According to HSE06 + spin-orbit coupling, holes in hexagonal LiBeSb in P63mc, hexagonal has a thermopower S with 1e+18 carriers/cm³ at 900 K of 533 μV/K, a thermopower S with 1e+19 carriers/cm³ at 900 K of 345 μV/K and a thermopower S with 1e+20 carriers/cm³ at 900 K of 168 μV/K.